Relaxed structures from a DFT study of the gas-phase protolysis PtH3F3 + H2 → PtH4F2 + HF

They can include metastable forms and fragments. Learned potentials proposed many of the starting structures.

The products' complex (3 F, 5 H and 1 Pt atoms, triplet), relaxed in ωB97X-D3(BJ):
9
pbc="F F F"
Pt -0.065 -0.08 -0.77
F -0.594 0.24 -2.604
F 0.087 0.468 2.68
F -0.881 1.27 0.431
H 0.605 -0.712 0.48
H 0.757 -1.291 -1.271
H 1.442 0.491 -0.66
H -0.984 -1.314 -0.277
H -0.367 0.929 1.99
